r2SCAN+rVV10 predicts that polar orthorhombic (Pca21) Hf0.5Zr0.5O2 with La on 6.25% of the cation sites and compensating vacancies on 1.56% of the O sites ((111) film at +2% biaxial strain, one quasi-random Hf15Zr15La2O63 cell, uniform polarization reversal through the tetragonal structure) (remark: this method missed its lab check; the tetragonal structure is distorted; real films switch at far lower fields) has an intrinsic coercive field from max. dE/dP along the path, forward switching of 17.5 MV/cm and an intrinsic coercive field for backward switching, from the steepest slope of the energy path of 5.5 MV/cm. LDA gives Pca2₁ Hf0.5Zr0.5O2 with 12.5% Yb on cation sites, compensated by vacancies on 3.12% of O sites (stress-free, one quasi-random Hf14Zr14Yb4O62 cell, uniform polarization reversal with oxygen crossing the cation planes, through Pbcm) (remark: the same calculation in r2SCAN+rVV10 missed its lab check; real films switch at far lower fields) an intrinsic coercive field from max. dE/dP along the path, forward switching of 25.5 MV/cm and an intrinsic coercive field for backward switching, from the steepest slope of the energy path of 28.0 MV/cm. LDA gives polar o-HfO2 co-doped on the cation sublattice with Lu (12.5%) and Ta (12.5%) (stress-free, one quasi-random Hf24Lu4Ta4O64 cell, uniform polarization reversal with the polar and spacer layers swapping roles) (remark: the same calculation in r2SCAN+rVV10 missed its lab check; another path to the same state is lower; real films switch at far lower fields) an intrinsic coercive field from max. dE/dP along the path, forward switching of 18.2 MV/cm and an intrinsic coercive field for backward switching, from the steepest slope of the energy path of 18.1 MV/cm. PBEsol gives w-GaN with 16.7% Sc on the cation sublattice, ordered as complete columns parallel to c (stress-free, Ga40Sc8N48 cell, uniform polarization reversal through the layered hexagonal structure) (remark: the same calculation in r2SCAN+rVV10 missed its lab check; real films switch at far lower fields) an intrinsic coercive field from max. dE/dP along the path, forward switching of 31.8 MV/cm and an intrinsic coercive field for backward switching, from the steepest slope of the energy path of 31.9 MV/cm. LDA gives polar orthorhombic (Pca21) Hf0.25Zr0.75O2 (stress-free, one quasi-random Zr24Hf8O64 cell, uniform polarization reversal through the tetragonal structure) (remark: the same calculation in r2SCAN+rVV10 missed its lab check; real films switch at far lower fields) an intrinsic coercive field from max. dE/dP along the path, forward switching of 12.9 MV/cm and an intrinsic coercive field for backward switching, from the steepest slope of the energy path of 12.8 MV/cm. PBEsol gives Pca2₁ HfO2 with 3.12% Pb on cation sites, compensated by vacancies on 1.56% of O sites (stress-free, one quasi-random Hf31PbO63 cell, uniform polarization reversal with the polar and spacer layers swapping roles) (remark: the same calculation in r2SCAN+rVV10 missed its lab check; another path to the same state is lower; real films switch at far lower fields) an intrinsic coercive field from max. dE/dP along the path, forward switching of 15.8 MV/cm and an intrinsic coercive field for backward switching, from the steepest slope of the energy path of 13.8 MV/cm. r2SCAN+rVV10 gives polar orthorhombic (Pca21) Hf0.5Zr0.5O2 with Ni on 6.25% of the cation sites and compensating vacancies on 3.12% of the O sites (stress-free, one quasi-random Hf15Zr15Ni2O62 cell, uniform polarization reversal through the tetragonal structure) (remark: this method missed its lab check; the tetragonal structure is distorted; real films switch at far lower fields) an intrinsic coercive field from max. dE/dP along the path, forward switching of 11.4 MV/cm and an intrinsic coercive field for backward switching, from the steepest slope of the energy path of 16.7 MV/cm. LDA predicts that Pca2₁ ZrO2 with 6.25% Al on cation sites, compensated by vacancies on 1.56% of O sites ((111) film at -1% biaxial strain, one quasi-random Zr30Al2O63 cell, uniform polarization reversal with oxygen crossing the cation planes, through Pbcm) (remark: the same calculation in r2SCAN+rVV10 missed its lab check; the polar phase is strongly distorted; real films switch at far lower fields) has an intrinsic coercive field from max. dE/dP along the path, forward switching of 16.1 MV/cm and an intrinsic coercive field for backward switching, from the steepest slope of the energy path of 13.7 MV/cm. LDA gives Pca2₁ Hf0.5Zr0.5O2 with 3.12% Ca on cation sites, compensated by vacancies on 1.56% of O sites ((001) film at 0% biaxial strain, one quasi-random Zr16Hf15CaO63 cell, uniform polarization reversal through the tetragonal structure) (remark: the same calculation in r2SCAN+rVV10 missed its lab check; real films switch at far lower fields) an intrinsic coercive field from max. dE/dP along the path, forward switching of 9.7 MV/cm and an intrinsic coercive field for backward switching, from the steepest slope of the energy path of 8.2 MV/cm. PBEsol predicts that polar o-Hf0.5Zr0.5O2 co-doped on the cation sublattice with Gd (6.25%) and Ta (6.25%) (stress-free, one quasi-random Hf14Zr14Gd2Ta2O64 cell, uniform polarization reversal with oxygen crossing the cation planes, through Pbcm) (remark: the same calculation in r2SCAN+rVV10 missed its lab check; real films switch at far lower fields) has an intrinsic coercive field from max. dE/dP along the path, forward switching of 16.7 MV/cm and an intrinsic coercive field for backward switching, from the steepest slope of the energy path of 16.6 MV/cm. r2SCAN gives Pca2₁ HfO2 with 9.38% Co on cation sites, compensated by vacancies on 4.69% of O sites (stress-free, one quasi-random Hf29Co3O61 cell, uniform polarization reversal through the tetragonal structure) (remark: the same calculation in r2SCAN+rVV10 missed its lab check; real films switch at far lower fields) an intrinsic coercive field from max. dE/dP along the path, forward switching of 7.9 MV/cm and an intrinsic coercive field for backward switching, from the steepest slope of the energy path of 5.7 MV/cm. r2SCAN+rVV10 gives Pca2₁ HfO2 with 3.12% Ni on cation sites, compensated by vacancies on 1.56% of O sites (stress-free, one quasi-random Hf31NiO63 cell, uniform polarization reversal with the polar and spacer layers swapping roles) (remark: this method missed its lab check; another path to the same state is lower; real films switch at far lower fields) an intrinsic coercive field from max. dE/dP along the path, forward switching of 17.9 MV/cm and an intrinsic coercive field for backward switching, from the steepest slope of the energy path of 15.3 MV/cm.